Computed values

free-standing 1H-WS2 monolayer with one top-face S monovacancy and a single B atom on the sheet | transition-state theory on r2SCAN+rVV10 (remark: not checked against measurements; bonds of the sheet break open; only between two bound sites, not for getting free; rough, by a factor of ten or more; no tunnelling) | lg k (s⁻¹) for through-sheet crossing from the site reached on landing from above, 25 °C -37.5 | log10 of the prefactor for crossing the barrier through the sheet in s⁻¹ (from where it lands from above, 25 °C) 12.8 | lg k (s⁻¹) for through-sheet crossing from the site reached on landing from above, 400 °C -9.4 | log10 of the prefactor for crossing the barrier through the sheet in s⁻¹ (from where it lands from above, 400 °C) 12.9
isolated Cl atom on free-standing pristine single-layer 1H-WSe2 | transition-state theory on HSE06-D3(BJ) on r2SCAN+rVV10 geometries (remark: not checked against measurements; bonds of the sheet break open; new bonds form within the sheet; the atom probably desorbs more easily than it passes; rough, by a factor of ten or more; no tunnelling) | log10 k (k in s⁻¹) for crossing the sheet's penetration barrier at 25 °C, starting from the landing site -96.5 | log10 k (k in s⁻¹) for crossing the sheet's penetration barrier at 400 °C, starting from the landing site -36.5
one H atom on freestanding h-BN monolayer with a Stone–Thrower–Wales defect, inequivalent top and bottom sides of the relaxed defect, top assigned to one of them by convention | transition-state theory on rev-vdW-DF2 on r2SCAN+rVV10 geometries (remark: not checked against measurements; the atom heals the defect; the atom probably desorbs more easily than it passes; rough, by a factor of ten or more; no tunnelling) | lg k (s⁻¹) for through-sheet crossing from the site reached on landing from above, 25 °C -11.7 | lg k (s⁻¹) for through-sheet crossing from the site reached on landing from above, 400 °C 2.2
one Br atom on free-standing graphene with a divacancy whose 4 rim atoms are replaced by N and O in turn | transition-state theory on rev-vdW-DF2 on r2SCAN+rVV10 geometries (remark: not checked against measurements; bonds of the sheet break open; the atom probably desorbs more easily than it passes; rough, by a factor of ten or more; no tunnelling) | log10 k (k in s⁻¹) for crossing the sheet's penetration barrier at 25 °C, starting from the landing site -39.0 | log10 k (k in s⁻¹) for crossing the sheet's penetration barrier at 400 °C, starting from the landing site -11.0